{"formula": "CH3OH adsorbed on Rh(111) precovered with 1.9 acac per nm²", "case": "1.57 nm² cell, acac: acetylacetonate", "xc": "rev-vdW-DF2", "shortest bond from adsorbate O to surface Rh [Å]": 2.23, "C-H bond length within the adsorbate [Å]": 1.10, "C-O bond length within the adsorbate [Å]": 1.44, "O-H bond length within the adsorbate [Å]": 1.00}